- Mo3ZrSe2Te6 (P3m1, no. 156): r2SCAN+rVV10 density 7.022 g/cm³, mean distance to the nearest neighbour 2.705 Å, lattice constant a 3.578 Å, lattice constant c 27.78 Å, mean distance from the Zr site to its 6 nearest neighbours 2.767 Å
- C3Se2 (Cmce, no. 64): r2SCAN+D3(BJ) density 2.839 g/cm³, mean distance to the nearest neighbour 1.443 Å, lattice constant a 6.343 Å, lattice constant b 5.417 Å, lattice constant c 13.21 Å, mean distance from the Se site to its first shell of neighbours 1.698 Å
- HfZr3Ti3Sn (P3m1): DFT-r2SCAN density 7.213 g/cm³, mean distance to the nearest neighbour 2.977 Å, lattice constant a 6.197 Å, lattice constant c 9.891 Å, mean distance from the Sn site to its 12 nearest neighbours 3.078 Å
- SnAg2SiTe4 (Ama2, no. 40): DFT-PBEsol density 5.629 g/cm³, mean distance to the nearest neighbour 2.630 Å, lattice constant a 8.528 Å, lattice constant b 8.213 Å, lattice constant c 14.71 Å
- MgPb2Zn3Te6 (P3m1): DFT-HSE06 density 5.545 g/cm³, mean distance to the nearest neighbour 2.759 Å, lattice constant a 4.434 Å, lattice constant c 24.63 Å, mean distance from the Pb site to its 4 nearest neighbours 3.147 Å
- L10 NiPd (P4/mmm): DFT-PBEsol density 10.88 g/cm³, mean distance to the nearest neighbour 2.589 Å, lattice constant a 2.663 Å, lattice constant c 3.555 Å, mean distance from the Ni site to its 12 nearest neighbours 2.614 Å
- TaHf2VSi4 (Pmmm, no. 47): DFT-r2SCAN density 9.244 g/cm³, mean distance to the nearest neighbour 2.588 Å, lattice constant a 3.650 Å, lattice constant b 4.580 Å, lattice constant c 7.534 Å, mean distance from the V site to its 4 nearest neighbours 2.530 Å
- AlN (aluminium nitride) (P6_3/mmc, no. 194): r2SCAN+rVV10 density 2.230 g/cm³, mean distance to the nearest neighbour 1.792 Å, lattice constant a 3.104 Å, lattice constant c 7.317 Å, mean distance from the Al site to its 3 nearest neighbours 1.792 Å; vs measured: AlN (cph, P63mc): density = 3.27 g/cm³ (from lattice parameter); AlN (graphite-like (g-AlN), P63/mmc): a = 3.08 Å (film, few-monolayer epitaxial layer on nitrided Si(111))
- Pd8Co3 (C2/m, no. 12): DFT-PBEsol density 11.38 g/cm³, mean distance to the nearest neighbour 2.600 Å, lattice constant a 8.454 Å, lattice constant b 3.802 Å, lattice constant c 9.691 Å, β of the conventional cell 105.5 °
- MgBeCd4S6 (Cm): DFT-HSE06 density 4.115 g/cm³, mean distance to the nearest neighbour 2.339 Å, lattice constant a 6.947 Å, lattice constant b 12.03 Å, lattice constant c 6.524 Å, β of the conventional cell 90.06 °
- Cu5MoNb6 (Immm, no. 71): DFT-r2SCAN density 8.763 g/cm³, mean distance to the nearest neighbour 2.690 Å, lattice constant a 4.445 Å, lattice constant b 6.198 Å, lattice constant c 13.36 Å, mean distance from the Cu site to its 8 nearest neighbours 2.708 Å
- ordered Ge0.2Si0.8C (Cm, no. 8): DFT-r2SCAN density 3.827 g/cm³, mean distance to the nearest neighbour 1.890 Å, lattice constant a 10.31 Å, lattice constant b 3.110 Å, lattice constant c 7.618 Å, β of the conventional cell 119.5 °
- YMg2SbO6 (R3, no. 146): DFT-r2SCAN density 5.066 g/cm³, mean distance to the nearest neighbour 2.026 Å, lattice constant a 5.307 Å, lattice constant c 14.32 Å, mean distance from the Y site to its 6 nearest neighbours 2.272 Å
- Zn6ScY5 (Immm, no. 71): DFT-r2SCAN density 5.566 g/cm³, mean distance to the nearest neighbour 2.987 Å, lattice constant a 4.987 Å, lattice constant b 7.035 Å, lattice constant c 15.00 Å, mean distance from the Sc site to its 8 nearest neighbours 2.948 Å
- MoNi3Co2 (P-6m2): DFT-PBEsol density 9.490 g/cm³, mean distance to the nearest neighbour 2.460 Å, lattice constant a 2.548 Å, lattice constant c 12.13 Å, mean distance from the Ni site to its 12 nearest neighbours 2.525 Å
- TaRbI6 (C2/m, no. 12): HSE06+D3 density 4.791 g/cm³, mean distance to the nearest neighbour 2.889 Å, lattice constant a 9.158 Å, lattice constant b 11.34 Å, lattice constant c 7.250 Å, β of the conventional cell 108.8 °